{"compound": "4H-SiC", "system": "Be_C, 4H polytype, charge +3, spin 1/2, on the quasi-cubic site of C, about C1 symmetry, nucleus: Si with 3 C at 1.84 to 1.93 Å and 1 Be at 2.37 Å, 3.15 Å from the atom with the most spin", "method": "DD-PBE0 on HSE06 geometries", "remark": "the isotropic part lacks core polarization", "isotropic hyperfine constant a(²⁹Si) [MHz]": -50.3, "anisotropic ²⁹Si hyperfine constant b (A∥ = a + 2b) [MHz]": -7.38}